| formula | system | method | mean Born effective charge of Gd [e] | mean Born effective charge of Hf [e] | mean Born effective charge of O [e] | mean Born effective charge of F [e] |
|---|---|---|---|---|---|---|
| P21/c-phase HfO2 with 12.5% of the cation sites taken by Gd and 6.25% of the anion sites taken by F | zero stress, one Hf28Gd4O60F4 special quasirandom structure (SQS) | r²SCAN+rVV10 | 3.95 | 5.08 | -2.53 | -1.52 |